First-principles data

With PBEsol, we obtain for O segregant at the Σ11 (113)[1-10] STGB in fcc Ag (1 solute atom per 0.70 nm²) (remark: only its sign in r2SCAN was checked against measurements) a change in ideal work of separation per segregant atom, Rice-Wang thermodynamic model, segregant at its most favourable site on either fracture surface (negative if embrittling) of -0.58 eV.